DFT results

When the (110) facet of polar orthorhombic ZrO₂ (space group Pca21) (polar axis c, bare, lowest termination found) is calculated with r2SCAN+rVV10 (remark: not checked against measurements), the surface energy is 1.89 J/m². We ran r2SCAN+rVV10 on the (001) surface of non-polar orthorhombic (Pbcn) HfO2 (with water at a chemical potential of -1.5 eV from a free molecule's energy at 0 K, lowest termination found) (remark: this method missed its lab check) and found that its surface energy is 1.51 J/m². When the (101) surface of monoclinic (P21/c) Hf0.5Zr0.5O2 (with water at a chemical potential of -1.5 eV from a free molecule's energy at 0 K, lowest termination found) is calculated with r2SCAN+rVV10 (remark: not checked against measurements), the surface energy is 2.01 J/m² and the water coverage is 0 H2O per nm².